First-principles data

We ran ωB97M(2)//PBE0-D3(BJ) on the gas-phase reaction [Ba(OMe)2]2 → 2 Ba(OMe)2 (remark: not checked against measurements) and found that its ΔH_298K of dissociation is 205.6 kJ/mol.
We ran PBE0-D3(BJ) on the gas-phase reaction [LuH3]2 → 2 LuH3 (remark: not checked against measurements) and found that its ΔH_298K of dissociation is 268.2 kJ/mol and its entropy change of the reaction at 298 K and 1 bar is 192 J/(mol K).
When the gas-phase reaction [Ca(Me-amd)2]2 → 2 Ca(Me-amd)2 (Me-amd: N,N'-dimethylacetamidinato) is calculated with PBE0-D3(BJ) (remark: not checked against measurements), the ΔH_298K of dissociation is 176.0 kJ/mol and the entropy change of the reaction at 298 K and 1 bar is 187 J/(mol K).
When the gas-phase reaction [ZnHI]2 → 2 ZnHI is calculated with ωB97M(2)//PBE0-D3(BJ) (remark: not checked against measurements), the ΔH_298K of dissociation is 61.2 kJ/mol.